First-principles data

formula & case & theory & length of the H–C bond at the defect center in a supercell of 96 lattice sites with single-k-point sampling [Å] & length of the B–H bond at the defect center in a supercell of 96 lattice sites with single-k-point sampling [Å] \\
\hline
4H-carborundum & H_{i}–B_{Si}, 4H host, defect with charge 0 and trigonal C3v symmetry & PBEsol at r2SCAN's lattice & 1.104 & 1.543 \\